DFT results

According to PET-OMat-S (machine-learned potential), a sheet of PbSeO3 (-1.5% biaxial strain in its plane) has a strain energy per atom of 1.403 meV atom⁻¹ and a mean in-plane 2D stress (positive = tensile) of -0.364 N/m. At the r2SCAN level, trigonal LaYO3 [P3m1] (biaxial ε∥ = +3%, (10-10) plane) shows a strain energy per atom of 6.946 meV atom⁻¹ and an average of the two in-plane principal stresses (tension taken as positive) of 2.578 GPa.